Calculated properties

HSE06 on r2SCAN geometries predicts that a Ga atom (bonded to 5 O; 3.99 Å from the defect) at an O vacancy holding one H (charge -1; as H on metal; the missing O was bonded to 2 Ga and 1 Zn; nearest metals Ga at 1.6 Å, Ga at 1.6 Å, Zn at 2.3 Å, Ga at 2.9 Å and Ga at 3.1 Å) in amorphous Ga-Zn-O with Ga:Zn = 5:1 (remark: such values missed their lab check; a learned potential made the glass; metals trap two of the electrons) has a ⁷¹Ga NMR quadrupolar coupling parameter C_Q of -9.3 MHz. r2SCAN predicts that a Ga atom (bonded to 4 O at 1.78 to 1.87 Å) in amorphous In-Ga-O with In:Ga = 1:2 (defect-free, quenched sample 8) (remark: such values missed their lab check; a learned potential made the glass; the sign means little, as η is near 1) has a ⁷¹Ga NMR quadrupolar coupling parameter C_Q of -17.9 MHz and a η (EFG) of 0.98. LAK on r2SCAN geometries gives a Ga atom (bonded to 4 O; 3.30 Å from the defect) at interstitial H (charge -1; as a hydroxyl; nearest metals Ga at 2.4 Å, Zn at 2.5 Å, Zn at 2.7 Å, Ga at 3.2 Å and Ga at 3.2 Å) in amorphous Ga-Zn oxide (Ga:Zn = 2:1) (remark: such values missed their lab check; a learned potential made the glass; metals trap two of the electrons) a ⁷¹Ga NMR quadrupolar coupling parameter C_Q of -24.1 MHz. HSE06 on r2SCAN geometries predicts that a Ga atom (bonded to 4 O; 3.60 Å from the defect) at an O vacancy with one H 2.3 Å away (charge -1; as H on metal; the missing O was bonded to 1 Ga and 3 Zn; the metals nearest to the vacant site are Ga at 1.5 Å, Zn at 1.7 Å, Zn at 1.7 Å, Zn at 2.6 Å and In at 3.4 Å) in In-Ga-Zn oxide (amorphous, 1:3:6 metal atomic ratio) (remark: such values missed their lab check; a learned potential made the glass; metals trap two of the electrons, and in HSE06 such forms are almost never as stable as charge +1) has a ⁷¹Ga NMR quadrupolar coupling parameter C_Q of -12.3 MHz.